DFT results

| formula | space group | case | method | energy of a vacancy of N with the RPA's correction [eV] |
|---|---|---|---|---|
| inverse perovskite Sc3InN | - | V_N^{0} defect | r²SCAN with the RPA's correction | 4.94 |
| orthorhombic MgSnN2 | - | V_N^{0} defect | r²SCAN with the RPA's correction | 2.09 |
| orthorhombic La3B2N4 | Immm | V_N^{0} defect | r²SCAN with the RPA's correction | 3.07 |
| hexagonal ScTaN2 | P63/mmc | V_N^{0} defect | r²SCAN with the RPA's correction | 4.55 |